{"formula": "W(CO)6 on the 2×1 reconstructed Si(100) surface terminated by one H per dimer atom", "case": "molecular adsorption, coverage 0.85 nm⁻²", "xc": "HSE06-D3//r2SCAN+rVV10", "remark": "not checked against measurements", "adsorption energy (negative if bound) [eV]": -0.57}
{"formula": "interstitial oxygen at an asymmetric 22° grain boundary in hexagonal close-packed ruthenium, boundary planes (10 -9 -1 7)/(5 -11 6 7)", "case": "136 sites prescreened with a machine-learned potential, this one at rank 26 from the most stable, 0.84 solute atoms per square nanometre", "xc": "LAK + Landauer transport", "remark": "the same calculation in r2SCAN missed its lab check on pure metals' clean boundaries; the solute changed the boundary's structure", "specific resistance added to the clean boundary's [fΩ m²]": -0.012, "specific resistance [fΩ m²]": 0.652, "mean electron reflection probability (incident from the (10 -9 -1 7) grain) [%]": 50.3, "mean electron reflection probability (incident from the (5 -11 6 7) grain) [%]": 51.5, "Landauer conductance per area [×10¹⁵ S/m²]": 0.7815}
{"formula": "Cu", "sg": "Fm-3m", "case": "uniaxial strain ⊥ (110), zero transverse strain", "xc": "RPBE", "remark": "past the first instability in r2SCAN", "true tensile stress (at 28.5% tensile strain) [GPa]": 16.9, "true tensile stress (at 29.2% tensile strain) [GPa]": 16.9, "true tensile stress (at 30% tensile strain) [GPa]": 17.0, "true tensile stress (at 30.8% tensile strain) [GPa]": 17.0, "true tensile stress (at 31.5% tensile strain) [GPa]": 17.0, "true tensile stress (at 32.2% tensile strain) [GPa]": 17.1}
{"formula": "AlN", "case": "interstitial Mo", "xc": "r2SCAN with HSE06 band edges", "remark": "a lower state may be missing; less sure for a partly filled d or f shell; an unsure finite-size correction; the host's gap may be too narrow", "transition level above valence band (+3/+2) [eV]": 1.87, "transition level below conduction band (+3/+2) [eV]": 3.72, "transition level above valence band (+2/+1) [eV]": 2.81, "transition level below conduction band (+2/+1) [eV]": 2.78}
{"formula": "wurtzite GaN doped with 12.5% B on the cation sites", "case": "fully relaxed, single Ga42B6N48 SQS", "xc": "PBEsol", "remark": "not checked against measurements", "static permittivity perpendicular to c (at fixed strain)": 10.36, "static permittivity along c (at fixed strain)": 11.71}
{"formula": "gas-phase DEA reaction e⁻ + HfH → Hf + H⁻", "xc": "r2SCAN-D4//ωB97X-D3(BJ)", "remark": "not checked against measurements; an atom's spin-orbit lowering may be too small", "thermochemical threshold energy at 0 K [eV]": 2.13}
{"formula": "Co(Me-amd) adsorbed on Al/Co-terminated CoAl(110)", "case": "Me-amd: N,N'-dimethylacetamidinate", "xc": "rev-vdW-DF2", "remark": "this method missed its lab check", "formation energy (against Co(s), CH4(g), NH3(g) and H2(g)) [eV]": 4.04}
{"formula": "dissociative electron attachment to gas-phase W(CF3)Cl5 forming CF3⁻ and WCl5", "xc": "B2GP-PLYP-D3(BJ)//ωB97X-D3(BJ)", "remark": "not checked against measurements", "thermochemical threshold energy at 0 K [eV]": -0.62}